DFT results

Within DFT-HSE06, interstitial O near the a-HfO2/a-Al2O3 interface (charge-dependent bonding (+2: 2 Hf + 1 O, -2: 3 Hf), 3.1 Å within a-HfO2 from interface 1) (remark: one site in one model; a metastable level; the glass itself may hold the carrier; not converged with the cell's size; this method missed its lab check) is found to have an E_t − E_v (+2/+1), a-HfO2 of 0.95 eV, a depth of the (+2/+1) defect level below the conduction band edge of amorphous HfO2 of 4.61 eV, an E_t − E_v (+2/+1), a-Al2O3 of 1.11 eV and a depth of the (+2/+1) defect level below the conduction band edge of amorphous Al2O3 of 4.32 eV. Nb on Hf's site near the interface of amorphous HfO2 on amorphous SiO2 (0.2 Å into the amorphous HfO2 from interface 2, at a site bonded to 7 O) was studied in HISS (remark: one site in one model; the same calculation in HSE06 missed its lab check), where its E_t − E_v (+1/0), a-HfO2 equals 3.42 eV.